{"formula": "NiTe (nickel(II) telluride)", "sg": "P63/mmc", "case": "cell parameters taken from PdTe", "xc": "PW91", "net spin moment [μ_B/atom]": 0.0}
{"formula": "AgCo2Ge", "sg": "Fm-3m", "case": "cell parameters taken from LiCo2Ge", "xc": "LDA", "net spin moment [μ_B/atom]": 0.0}
{"formula": "Ru3Al", "sg": "Fm-3m", "xc": "PBE", "net spin moment [μ_B/atom]": 0.4}
{"formula": "FeAg", "sg": "P4/mmm", "xc": "rSCAN", "net spin moment [μ_B/atom]": 1.5}
{"formula": "Ru3Mo", "sg": "P4/mmm", "case": "on the lattice of W3Mo", "xc": "PBEsol", "net spin moment [μ_B/atom]": 0.0}
{"formula": "NiSe", "sg": "P63/mmc", "case": "on the lattice of NiS", "xc": "TPSS", "net spin moment [μ_B/atom]": 0.0}
{"formula": "NiPd", "sg": "I41/amd", "case": "cell parameters taken from NiCu", "xc": "PBEsol", "net spin moment [μ_B/atom]": 0.5}
{"formula": "Zr3V", "sg": "Fm-3m", "xc": "WC", "net spin moment [μ_B/atom]": 0.4}
{"formula": "Ta3Ni", "sg": "Pm-3m", "case": "cell parameters taken from Mo3Ni", "xc": "LDA", "net spin moment [μ_B/atom]": 0.0}
{"formula": "RuRhAgCu", "sg": "F-43m", "xc": "PBEsol", "net spin moment [μ_B/atom]": 0.3}
{"formula": "Hf3VN4", "sg": "P4/mmm", "xc": "LDA", "net spin moment [μ_B/atom]": 0.0}
{"formula": "TaVC2", "sg": "P-6m2", "case": "cell parameters taken from TaNbC2", "xc": "r2SCAN", "net spin moment [μ_B/atom]": 0.4}
{"formula": "NiCu2Pt", "sg": "F-43m", "xc": "PBE", "net spin moment [μ_B/atom]": 0.1}
{"formula": "Ni3Ge", "sg": "Pm-3m", "case": "on the lattice of Ni3Sn", "xc": "r2SCAN", "net spin moment [μ_B/atom]": 0.0}
{"formula": "MoCoAgCu", "sg": "I-4m2", "case": "cell parameters taken from MoCoNiCu", "xc": "PBEsol", "net spin moment [μ_B/atom]": 0.0}
{"formula": "ordered Ti0.5Zr0.5Ni", "sg": "Fm-3m", "case": "cell parameters taken from TiNi2Al", "xc": "RPBE", "net spin moment [μ_B/atom]": 0.0}
{"formula": "ordered MoGe0.5Si0.5", "sg": "Fm-3m", "case": "cell parameters taken from Ru2GeSi", "xc": "PBEsol", "net spin moment [μ_B/atom]": 0.0}
{"formula": "RhCoNiAl3", "sg": "P4mm", "xc": "PBE", "net spin moment [μ_B/atom]": 0.1}
{"formula": "VSe", "sg": "P63/mmc", "xc": "PBE", "remark": "not the ground state", "net spin moment [μ_B/atom]": 1.1}
{"formula": "HfTiSi", "sg": "F-43m", "xc": "r2SCAN", "remark": "doubtful: the run may have ended in a false, metastable or unconverged electronic or spin state", "net spin moment [μ_B/atom]": 0.0}
{"formula": "VSb2", "sg": "I4/mcm", "case": "on the lattice of TiSb2", "xc": "r2SCAN", "net spin moment [μ_B/atom]": 0.3}
{"formula": "VZr2N3", "sg": "I4/mmm", "xc": "PBEsol", "remark": "not the ground state", "net spin moment [μ_B/atom]": 0.2}
{"formula": "ZrNi2Ga", "sg": "Fm-3m", "case": "cell parameters taken from TiNi2Ga", "xc": "PBEsol", "net spin moment [μ_B/atom]": 0.0}